First-principles data

1. bismuthinite (Bi2S3) (Pnma): LDA ε_∞ 16.5; vs experimental value: electronic permittivity 10.9 (orthorhombic)
2. C-type Sc₂O₃: HSE06+D3 ε_∞ 3.92; vs experimental value: electronic permittivity 4 (from n squared)
3. Bi₂Mo₃O₁₂ (P2₁/c, no. 14): RPBE (remark: it relaxed far from the starting structure) ε_∞ 3.71
4. Ba₅Nb₄O₁₅ (P3̄m1, no. 164): PBE0 ε_∞ 4.33
5. Sr(NO₃)₂ (Pa3̄, no. 205): HSEsol ε_∞ 2.43; vs experimental value: electronic permittivity 2.46
6. LiH (Fm-3m): revPBE+D3 ε_∞ 4.55; vs experimental value: electronic permittivity 3.61
7. cubic BaZrO3 (Pm-3m): HSE06 ε_∞ 4.25; vs experimental value: electronic permittivity 4
8. diamond (C): BLYP ε_∞ 5.77; vs experimental value: electronic permittivity 5.5 (diamond, table mostly at 300 K)
9. YAG (Y₃Al₅O₁₂) (Ia3̄d, no. 230): r2SCANh ε_∞ 3.30; vs experimental value: electronic permittivity 3.5 (garnet)
10. ilmenite-type NiTiO₃: B3LYP ε_∞ 5.27
11. sanbornite (BaSi₂O₅): BLYP ε_∞ 2.65
12. BiMg2VO6 (Pnma): RPBE ε_∞ 3.81
13. tetragonal CdP₂, on the r2SCAN structure: PBEsol (remark: on the structure from r²SCAN) ε_∞ 10.2; vs experimental value: CdP2 (tetragonal): electronic permittivity 7.7 (single crystal, along c, 300 K, infrared reflectivity oscillator fit)
14. calcite-type MgCO₃: PBEsol ε_∞ 2.82
15. tetragonal BaWO₄: PBE+D3 ε_∞ 3.44
16. kyawthuite (BiSbO4) (C2/c): r2SCANh ε_∞ 4.67
17. tetragonal spinel LiZnNbO₄: r2SCANh ε_∞ 4.00
18. CdTe: LDA ε_∞ 9.29; vs experimental value: electronic permittivity 7.1 (zincblende, 300 K)
19. scheelite SrWO4 (I41/a): HSE06+D3 ε_∞ 3.26
20. Ca3ZrSi2O9 (P21/c): r2SCAN0 ε_∞ 2.89
21. Ca3Ga3TaSi2O14 (P321): r2SCAN ε_∞ 3.27
22. Cu₃CdTi₄O₁₂ (Im3̄, no. 204): HSEsol ε_∞ 6.04
23. CaO, on the r2SCAN+D4 structure: r2SCAN ε_∞ 3.52; vs experimental value: electronic permittivity 3.27
24. BaZnF4 (Cmc21), on the r2SCAN+D4 structure: r2SCAN ε_∞ 2.42
25. barite-type KClO₄: r2SCAN ε_∞ 2.19
26. rock-salt RbCl (Fm-3m), on the r2SCAN+D4 structure: r2SCAN ε_∞ 2.25; vs experimental value: electronic permittivity 2.18 (298 K)
27. antimonselite (Sb₂Se₃): revPBE+D3 ε_∞ 23.5; vs experimental value: electronic permittivity 15.1 (Sb2S3 type, single crystal, along c, 300 K, infrared reflectivity)
28. perovskite YFeO₃: revPBE ε_∞ 10.2
29. 7M weberite Ca₂Ta₂O₇, on the r2SCAN+rVV10 structure: r2SCAN ε_∞ 4.31
30. rock-salt BaSe: r2SCANh ε_∞ 4.59; vs experimental value: electronic permittivity 4.97 (rock-salt)
31. AlN: r2SCAN ε_∞ 4.18; vs experimental value: electronic permittivity 4.6
32. Na₂W₂O₇ (Cmce, no. 64): BLYP ε_∞ 3.13